Simulation summary

Compound & Symmetry & Case & observed & Functional & Remark & Magnetic moment [μB per atom] \\
\hline
rhombohedral CrNbC2 & R-3m, no. 166 & - & - & GGA-PBE & - & 0.42 \\
rhombohedral Mo2RhPtAl4 & R-3m, no. 166 & at 12 GPa & - & LDA & doubtful & 0.00 \\
Fe & I4/mmm & -1.6% uniaxial strain along [100] & Fe (bct, I4/mmm): saturation moment per atom 2.2 μB (40 K, 0.8 nm film on MgO(001), Au capped, polarised neutron reflection) & LDA & - & 0.00 \\
FeIr2NbO8 & Imm2 & - & - & LDA & - & 0.06 \\
orthorhombic MgCr3O6 & Cmmm, no. 65 & - & - & PBE+U & - & 0.80 \\
trigonal CuZnO2 & P3m1, no. 156 & on the lattice of CdZnO2 & - & GGA-PBE & doubtful: a control may not isolate what it is meant to, or may not be quite as described & 0.17 \\
NiPt & R-3m & - & NiPt (disordered, Fm-3m): saturation moment per atom 0.25 μB (disordered, vibrating sample magnetometer) & WC & - & 0.46 \\
monoclinic MnBi2Se4 & C2/m, no. 12 & -1% biaxial strain in the (001) plane & - & GGA-PBEsol & - & 0.71 \\
cubic Y2MnFeO6 & Fm-3m, no. 225 & - & - & GGA-PBE & - & 0.70 \\
cubic CoPtAgAl & F-43m, no. 216 & on the lattice of RuPtAgAl & - & r²SCAN & - & 0.43 \\
hexagonal Co6TiSiGe5 & P6mm, no. 183 & +1.5% uniaxial strain along [0001], other dimensions held & - & GGA-PBEsol & - & 0.03 \\
trigonal Mn3PtNi2Sb3 & P3m1, no. 156 & - & - & AM05 & - & 1.33 \\
tetragonal Mn2Cu3Ni3 & P4mm, no. 99 & on the lattice of Mn2Pt3Ni3 & - & GGA-PBEsol & - & 1.15 \\
MnTe & P63/mmc & -1% biaxial strain in the (0001) plane & - & AM05 & - & 0.00 \\
PbVO2S & P4/mmm & at 6 GPa & - & BLYP & - & 0.20 \\
Li2FeNi3O8 & R-3m & - & - & optB88-vdW & - & 0.00 \\